{"compound": "CaIrFeGe2", "space_group": "I-4m2", "system": "Ru substituting for Fe, 1 in 5", "method": "DFT (r2SCAN)", "D(E) averaged from about 0.4 eV below to about 0.4 eV above E_F [states/eV per atom]": 0.510, "spin polarisation in the vicinity of the Fermi level [%]": -12.55, "net μ_spin per cell [μ_B]": 10.08, "maximum local spin moment [μ_B]": 2.749}